First-principles data

compound & space group & case & theory & remark & result \\
\hline
titanium indium nitride (Ti7InN2) & Fm-3m & - & MACE-MPA-0 (machine-learned potential) & - & longitudinal speed of sound in a polycrystal 6.458 km/s; transverse speed of sound in a polycrystal 3.607 km/s; elastic Debye temperature 488.6 K \\
Zr2SiGeO8 & Pmma & - & N12 & doubtful: it includes the strain energy of another functional's geometry & formation energy -2.66 eV/atom \\
V5Ru3 intermetallic & P4/mmm & - & HSE06 & - & density of states within about 0.2 eV of the Fermi level 0.711 states/eV per atom \\
Pt3Ir2CuAl6 intermetallic & Cmmm & fixed Pt3Ni2CuAl6 cell & r2SCAN & - & density of states within about 0.4 eV of the Fermi level 0.278 states/eV per atom \\
Ni3Cu3Ga2 intermetallic & Pmmm & (010) plane strained biaxially by +1.5% & HSE06 & - & calculated band gap 0.00 eV \\
HfZr4SiN2 & P-6m2 & - & r2SCAN+SOC & - & density of states within about 0.2 eV of the Fermi level 0.564 states/eV per atom \\
B6NAs5 & Pmm2 & fixed B6NP5 cell & PBEsol & - & density of states within about 0.4 eV of the Fermi level 0.018 states/eV per atom \\
In4Al3As4Sb3 & R3m & - & r2SCAN & - & volume 28.8 Å³/atom \\